DFT results

Crystal, Symmetry, Theory, Result
tetragonal HfTiN2, No. 129, PET-MAD-S 1.6 (machine-learned potential), G_Hill 138.9 GPa; polycrystalline Young's modulus (Hill) 346.4 GPa; c11 424.9 GPa; c12 204.4 GPa; c13 88.41 GPa; c33 447.5 GPa
tetragonal TaTiC2, No. 123, WC, formation energy -0.9 eV/atom
rock salt hafnium nitride, -, LDA, density of states N(E) averaged over approximately EF ± 0.4 eV 0.296 states/eV per atom
B2 LiAg, -, PBE+SOC, density of states N(E) averaged over approximately EF ± 0.2 eV 0.291 states/eV per atom